Simulation summary

ScAg2Al5 (Pmma, #51); DFT-r2SCAN; enthalpy of formation -0.2 eV/atom
TiSn3 (P42/mnm, #136); DFT-PBEsol; enthalpy of formation -0.2 eV/atom
ScHf3Co2 (Fd-3m, #227); BEEF-vdW; enthalpy of formation -0.2 eV/atom
TiFeCuSb (F-43m); DFT-r2SCAN; enthalpy of formation 0.0 eV/atom